Q: What does r2SCAN+U give for Fe2TiO5 in No. 5?
A: The maximum local magnetic moment is 3.89 μB, the μ_0M_s is 0.00 T and the energy gain of the FM state over the most stable alternative spin configuration is -160.1 meV per magnetic atom.

Task: estimate the scattering in proportion to the density of states in r2SCAN with spin-orbit coupling result for ZnSnSb2 in No. 160 (temperature: 300, doping: 20).
Answer: Seebeck coefficient at 300 K and an electron concentration of 10²⁰ cm⁻³ with a scattering rate proportional to the density of states -28 uV/K and Seebeck coefficient α at 300 K for 10²⁰ cm⁻³ hole doping with relaxation time τ ∝ 1/DOS -15 uV/K

Task: estimate the r²SCAN result for AuGaHfO3 in No. 148.
Answer: theoretical density 7.91 g/cm³, energy above the convex hull of competing phases 284 meV atom⁻¹ and cohesive energy of the solid 5.75 eV per atom

Task: estimate the r²SCAN result for CaMgGe2 in No. 62.
Answer: net spin moment 0.00 μ_B/atom

Task: estimate the r2SCAN+rVV10 result for PdIn2GeTe5 in P63/mmc.
Answer: volume per atom 33.1 A^3/atom

Q: What does AMSET (on r2SCAN's bands) give for In4AlP5 in No. 82 (light: lamp, lifetime: 1, gap: HSE06, bands: semilocal)?
A: The μn in the cell is 1645.7 cm² V⁻¹ s⁻¹ and the μh in the photovoltaic cell is 114.8 cm² V⁻¹ s⁻¹.

Task: estimate the r²SCAN result for MgRhIr2Zn6 in No. 65.
Answer: net spin moment 0.00 μ_B/atom

Task: estimate the r2SCAN+rVV10 result for InGaSbSe in P-3m1.
Answer: theoretical density 5.46 g/cm³, energy above the convex hull of competing phases 47 meV atom⁻¹, cohesive energy of the solid 3.19 eV per atom and Fermi-level density of states 0.01 per eV per atom

Q: What does r²SCAN give for Pa2OsAl3 in No. 194?
A: The E_f is -0.45 eV per atom.

Q: What does r2SCAN+U give for Ni7O8 in No. 65?
A: The calculated bandgap energy is 0.79 eV.

Q: What does r²SCAN give for Ba4PbC3 in No. 12?
A: The volume per atom is 32.7 A^3/atom.

Q: What does DD-r2SCANH give for CaSO4 in No. 152?
A: The calculated bandgap energy is 9.92 eV.